## K1 O8 Pu1 S2 (P-1, #2)
DFT-r2SCAN results
absolute value of the spin moment μS at the Pu site (SOC included): 4.36 μ_B
total spin magnetization with SOC: 4.85 μB per formula unit

## Hf3GeN2 (P63/mmc)
DFT-r2SCAN results
2p-projected electron count per N site in the occupied bands: 4.1
EF-referenced center of mass of the occupied N 2p partial DOS: -5.88 eV

## KNa3TiO4 (P-1)
DFT-r2SCAN results
mean Bader charge on potassium atoms: 0.84 e
mean Bader charge on sodium atoms: 0.86 e
mean Bader charge on titanium atoms: 2.15 e
mean Bader charge on oxygen atoms: -1.39 e

## Pt1 Rh1 V1 W1 (Pmmm, #47)
DFT-r2SCAN results
5d-projected electron count per Pt site in the occupied bands: 8.7
EF-referenced center of mass of the occupied Pt 5d partial DOS: -4.56 eV

## Ag1 Cl6 Cs1 Pu1 (P-31c, #163)
DFT-HSE06 results
calculated band gap Eg: 1.83 eV

## S5 Y6 (C2/m, #12)
DFT-r2SCAN results
density of states at the Fermi energy: 0.43 per eV per atom

## Li8 O6 Zr1 (R-3, #148)
DFT-r2SCAN results
energy separation ΔE to the next valence band: 0.00 eV

## ScNbGe (P4/nmm)
DFT-r2SCAN results
electric field gradient Vzz at Sc: -2.54 ×10²¹ V/m²
electric field gradient asymmetry η at the scandium nucleus: 0.00
Sc quadrupolar coupling magnitude: 13.5 MHz
Sc NQR frequency ν_NQR (highest line): 2.90 MHz
electric field gradient Vzz at Nb: 1.16 ×10²¹ V/m²
electric field gradient asymmetry η at the niobium nucleus: 0.00

## Ba1 Rh1 Si2 (Cmcm, #63)
DFT-r2SCAN results
formation enthalpy: -0.72 eV atom⁻¹

## Co1 Ir1 La8 Rh2 (P2/m, #10)
DFT-r2SCAN results
density of states at the Fermi energy: 0.81 per eV per atom

## Y12Cu6Bi (Im-3)
DFT-r2SCAN results
bulk elastic modulus: 55 GPa

## Bi2 Hf6 Rh1 (P-62m, #189)
DFT-r2SCAN results
remark: metallic, and in good metals electrons carry most of the heat
Pugh's ductility index (B/G): 1.96
longitudinal speed of sound: 3.94 km s⁻¹
transverse sound velocity: 2.17 km s⁻¹
average sound speed v_avg: 2.42 km s⁻¹
TD: 258 K
minimum phonon thermal conductivity: 0.59 W/mK